Computed values

crystal & theory & remark & adsorption energy from the free atom (negative if bound) [eV] \\
\hline
a single Co adatom on Ru(0001) with W in a quarter of its top layer & r2SCAN+rVV10 & this method missed its lab check on metal adatoms; the added element's arrangement is assumed & -4.195 \\
single Ga adatom on bare Ti-terminated TiN(111) & rev-vdW-DF2 & the same calculation in r2SCAN+rVV10 missed its lab check on metal adatoms; the program warned about an electronic state & -3.347 \\
a single Cr adatom on bare Si(100), with buckled dimers (p(2×2)) & GGA-PBEsol & the same calculation in r2SCAN+rVV10 missed its lab check on metal adatoms; the adatom is metastable, as it's lower once it enters or rearranges the surface & -3.376 \\
single Cr atom adsorbed on monolayer MoSe$_{2}$ & HSE06+D3(BJ)//r2SCAN+rVV10 & the same calculation in r2SCAN+rVV10 missed its lab check on metal adatoms & -1.216 \\
single Co adatom on Cu(100) covered by one pseudomorphic Pd layer & GGA-PBEsol & the same calculation in r2SCAN+rVV10 missed its lab check on metal adatoms; the adatom is partly embedded, or the surface buckles under it; the added element's arrangement is assumed & -4.260 \\
a single In adatom on Nb(110) & GGA-PBEsol & the same calculation in r2SCAN+rVV10 missed its lab check on metal adatoms & -3.014 \\
Pb adatom on Pt(111) & RPBE & the same calculation in r2SCAN+rVV10 missed its lab check on metal adatoms & -4.196 \\
a single Co adatom on one layer of pseudomorphic Ru on Ir(111) & RPBE & the same calculation in r2SCAN+rVV10 missed its lab check on metal adatoms; the added element's arrangement is assumed & -3.820 \\